Calculated properties

Within TASK on r2SCAN geometries, rutile GeO<sub>2</sub> (P42/mnm) with F at 2.08% of the O positions and a dopant density of 1.5 × 10²¹ /cm³ (periodic dopants in the neutral charge state, lattice vectors of the r2SCAN-relaxed undoped host, spin-orbit effects omitted) (remark: the same calculation in HSE06 missed its lab check) is found to have a rigid-band optical mass m*<sub>opt</sub> along c of the undoped crystal at matched electron density of 0.444 m_0 and an optical mass tensor component normal to c for undoped host bands rigidly filled to the same electron density of 0.533 m_0.
Within HSE06 on r2SCAN+rVV10 geometries, 2H-MoSe2 (P63/mmc) with Sb on 6.25% of the Se sites (2.0×10²¹ cm⁻³) (bulk layered crystal, periodic array of neutral dopants, at the undoped r2SCAN+rVV10 lattice, no spin-orbit coupling) (remark: this method missed its lab check) is found to have a m*<sub>opt</sub> along c (rigid-band model of the undoped host at the same hole density) of 1.57 m_0 and a rigid-band in-plane (⊥ c) optical effective mass of the undoped host at the same hole density of 0.816 m_0.
Within LAK on r2SCAN geometries, R3m InGaZnO<sub>4</sub> with 11.1% of the In atoms replaced by Te (1.4×10²¹ cm⁻³) (host crystal with unmixed Ga and Zn layers at its undoped r2SCAN lattice constants, regularly spaced neutral dopants on sites with mirror symmetry only, without spin-orbit effects) (remark: the same calculation in HSE06 missed its lab check; another form is close in energy, and other methods may prefer it) is found to have a rigid-band optical mass m*<sub>opt</sub> along c of the undoped crystal at matched electron density of 0.518 m_0 and an optical mass tensor component normal to c for undoped host bands rigidly filled to the same electron density of 0.444 m_0.
Within DFT (r2SCAN), Zn-doped GaAlAs<sub>2</sub> (P-4m2, 1.4×10²¹ cm⁻³, 12.5% of Al sites substituted) (ordered alloy, periodically repeated neutral dopants, lattice constants fixed at the undoped r2SCAN values, no SOC) (remark: the same calculation in HSE06 missed its lab check) is found to have a m*<sub>opt</sub> along c (rigid-band model of the undoped host at the same hole density) of 0.510 m_0 and a rigid-band in-plane (⊥ c) optical effective mass of the undoped host at the same hole density of 0.510 m_0.
Within r2SCAN on r2SCAN+rVV10 geometries, 2H-MoSe<sub>2</sub> (P63/mmc) with a substitutional I_Se density of 6.7×10²⁰ cm⁻³ (2.08% of the Se sublattice) (layered bulk, neutral dopants in a periodic supercell, undoped r2SCAN+rVV10 lattice parameters, without SOC) (remark: the same calculation in HSE06 missed its lab check) is found to have a rigid-band optical mass m*<sub>opt</sub> along c of the undoped crystal at matched electron density of 0.611 m_0 and an optical mass tensor component normal to c for undoped host bands rigidly filled to the same electron density of 0.715 m_0.